* the gas-phase ligand exchange Co(CH2CHCH2)(CO)3 + Al(C2H5)3 → Co(C2H5)(CO)3 + Al(CH2CHCH2)(C2H5)2: PW6B95-D3(BJ)//ωB97X-D3(BJ) (remark: not checked against measurements) ΔrH(298 K) 59.5 kJ mol⁻¹
* gas-phase ligand exchange SiH(N(CH3)2)3 + Zn(C2H5)2 → SiH(CH2CH3)(N(CH3)2)2 + Zn(N(CH3)2)(C2H5): PW6B95-D3(BJ)//ωB97X-D3(BJ) (remark: not checked against measurements) ΔrH(298 K) 31.1 kJ mol⁻¹